PBEsol run on CaZn2Sb2 (space group P-3m1), (11-20) surface, t_film = 4.4 Å finished: mean distance to the nearest neighbour = 2.718 Å, distance between the film's outermost nuclei = 2.778 Å, shortest distance between two atoms = 2.621 Å
PBEsol run on Mg5CdO6 (space group C2/m), neutral Mg vacancy (site 2 of 3), 24-atom cell finished: net spin moment of the cell = 1.999 μB, largest spin moment on one atom = 0.220 μB
EAM (force field) run on NiFe (space group Pmma), (001) surface, t_film = 17.2 Å (remark: doubtful) finished: surface energy = 1.65 J/m²
HSE06+D3(BJ)-ATM run on monoclinic NaOH, Sr-for-Na substitution (Sr_Na), site fraction 1/16 (remark: doubtful: the moment doesn't fit the electron count, so bands are partly filled on this k-mesh) finished: calculated widest gap near the Fermi level = 3.838 eV, calculated gap between filled and empty levels = 0.000 eV, net spin moment of the cell = 0.750 μB, largest spin moment on one atom = 0.012 μB
HSEsol run on Si3CO8 (space group C2) finished: calculated widest gap near the Fermi level = 7.756 eV, calculated gap between filled and empty levels = 7.756 eV
LDA run on zinc-blende CdSe (space group F-43m) finished: highest zone-centre vibration of the computed cell = 202.6 cm⁻¹
rVV10 run on WMoTe4 (space group P-3m1), Bi substituting for Te (site 3 of 4), 1 in 24 finished: lattice constant a = 3.595 Å, lattice constant c = 28.52 Å, mean distance from the doped site to its 3 nearest neighbours = 2.914 Å, change in volume per atom = -0.033 %
PBEsol run on TiW3C2N2 (space group P3m1), B-for-C substitution (B_C) (next to 6 W), site fraction 1/8 finished: lattice constant a = 2.888 Å, lattice constant c = 11.24 Å, mean distance from the doped site to its 6 nearest neighbours = 2.194 Å, change in volume per atom = 0.402 %
PBE run on InBi (space group P4/nmm), (100) surface, t_film = 9.9 Å finished: work function = 3.95 eV
GLLB-SC run on SnMgO2 (space group Aem2), sheet, 3 layers (remark: doubtful) finished: hole mass (harmonic mean over directions) = 0.860 m_e
LDA run on trigonal Se (space group P3221), neutral interstitial H atom (H_i), relative to the pure elements, supercell of 27 atoms (remark: doubtful: it includes the strain energy of another functional's geometry) finished: defect formation energy = 0.43 eV
PBE+D3(BJ) run on ordered In0.5Ga0.5P (space group P3m1), neutral Ga vacancy (V_Ga), cell size N_atoms = 36 (remark: doubtful) finished: net spin moment of the cell = 0.189 μB, largest spin moment on one atom = 0.018 μB
vdW-DF-C09 run on Chevrel-phase Mo6SnS8, neutral interstitial H atom (H_i), relative to the pure elements, supercell of 30 atoms (remark: doubtful: it includes the strain energy of another functional's geometry) finished: defect formation energy = 0.33 eV
PBE run on rock-salt InN (space group Fm-3m) (remark: doubtful) finished: shear modulus (Hill average) = 95.24 GPa, Young's modulus (Hill average) = 238.6 GPa, elastic constant C11 = 264.4 GPa, elastic constant C12 = 108.6 GPa, elastic constant C44 = 108.9 GPa, Poisson's ratio (Hill average) = 0.252
r²SCAN+D3(BJ)-ATM run on ordered AlSe0.75S0.25 (space group P3m1), Ge-for-Al substitution (Ge_Al) (site 4 of 4), site fraction 1/16 (remark: doubtful) finished: net spin moment of the cell = 0.111 μB, largest spin moment on one atom = 0.005 μB
r²SCAN+rVV10 run on laitakarite (Bi4Se3), neutral Se-on-Bi antisite (Se_Bi) (next to 6 Se), supercell of 28 atoms, under selenium-rich conditions (remark: doubtful: it includes the strain energy of another functional's geometry) finished: defect formation energy = 1.17 eV
PBEsol run on CoPd (space group P63/mmc), (10-10) surface, t_film = 6.9 Å finished: surface energy = 1.83 J/m²
PBE run on HfSnO4 (space group Cmmm), (100) surface, t_film = 6.8 Å finished: mean distance to the nearest neighbour = 2.016 Å, distance between the film's outermost nuclei = 6.344 Å, shortest distance between two atoms = 1.960 Å
revPBE+D3 run on In2GaAsSb2 (space group Imm2), (100) surface, t_film = 8.9 Å (remark: doubtful: it includes the strain energy of another functional's geometry) finished: surface energy = 0.57 J/m²
PBEsol run on In2AlN3 (space group Cmc21), (100) surface, 5.1 Å film finished: ionization potential = 4.88 eV
r²SCAN run on RuCoSi4 (space group C2/m), (110) surface, t_film = 7.1 Å finished: calculated band gap = 0.00 eV
r²SCAN+rVV10 run on ZrO2, (100)-cut slab, t ≈ 8 Å, outermost O atoms replaced with S finished: ionization potential = 6.89 eV
WC run on rock-salt HfN (space group Fm-3m), (001) surface, 4.5 Å film (remark: doubtful: it includes the strain energy of another functional's geometry) finished: surface energy = 1.76 J/m²
r²SCAN run on BaSrPt2Sb6 (space group Amm2) (remark: doubtful: it includes the strain energy of another functional's geometry) finished: energy of formation = -0.60 eV per atom